Calculated properties

layered perovskite NaLaTiO₄ by r²SCAN+U → energy of formation -3.26 eV per atom
Ca₂TaMoO₆ (P2₁/m, no. 11) by r²SCAN+U → volume 12.3 Å³ per atom
Fe2P3O10 (P21/m) by r²SCAN+U, with HSE06's ε∞ → static permittivity 17.7
PbCuAsO₄(011) (P1̄, no. 2) by r²SCAN+U → surface energy 0.30 J/m²
In₂AlAsSe₃ (P1, no. 1), temperature: 900 by Boltzmann equation in r²SCAN+rVV10 → mean width of the phonons, as a share of their frequency, at 900 K by the Boltzmann equation in r2SCAN 4.24 %
MoTeSe (P3̄m1, no. 164) by HSE06+D3 → net moment 0.00 μB per atom
Sb₂Cl₇F₃ (C2, no. 5) by r²SCAN+D4 → net moment 0.00 μB per atom
rock-salt yttrium arsenide by r²SCAN → phonon-limited resistivity at 300 K along the best direction in r2SCAN, with any correction for spin-orbit coupling 35.57 μΩ cm
YBiSe3 (R3m) by Boltzmann equation in r²SCAN+rVV10 → share of the lattice thermal conductivity that is tunnelling between modes at 300 K by the Boltzmann equation in r2SCAN 2.30 %, lattice thermal conductivity in its worst direction at 300 K by the Boltzmann equation in r2SCAN 1.25 W/(m K), mean width of the phonons, as a share of their frequency, at 300 K by the Boltzmann equation in r2SCAN 1.75 %
ZrNbGa (P6₃/mmc, no. 194), spin-orbit: if heavy by anisotropic Eliashberg theory in r²SCAN → superconducting temperature by anisotropic Eliashberg theory in r2SCAN, with any correction for spin-orbit coupling 0.0 K
LaAuSn (P6₃mc, no. 186) by r²SCAN (remark: only rough, in a semimetal) → ratio of the second-greatest to the greatest of the three principal plasma energies 1
LaIn₃S₆ (P2₁/m, no. 11) by r²SCAN's bands fitted to HSE06's (with spin-orbit coupling) → band gap of the bands used, in HSE06 with spin-orbit coupling 2.00 eV
Dy₂CdTe₄ (Fd3̄m, no. 227) by r²SCAN+rVV10 → bulk modulus 47 GPa
trigonal chromium(III) sulfide by r²SCAN → bulk modulus 74 GPa
AgCuIn₂Se₄ (I4̄, no. 82) by r²SCAN+rVV10 → lattice thermal conductivity along a at 300 K by the Boltzmann equation in r2SCAN 1.89 W/(m K), lattice thermal conductivity along b at 300 K by the Boltzmann equation in r2SCAN 1.89 W/(m K), lattice thermal conductivity along c at 300 K by the Boltzmann equation in r2SCAN 1.65 W/(m K), free path beyond which half of the heat is carried at 300 K by the Boltzmann equation in r2SCAN 59.8 nm, mean lattice thermal conductivity with one isotope of each element at 300 K by the Boltzmann equation in r2SCAN 1.82 W/(m K), share of the heat-carrying phonons' scattering that is by four-phonon collisions at 300 K by the Boltzmann equation in r2SCAN 34.7 %
CaLaGa₂ (Amm2, no. 38) by isotropic Eliashberg theory in r²SCAN → superconducting temperature by isotropic Eliashberg theory in r2SCAN, with any correction for spin-orbit coupling 0.9 K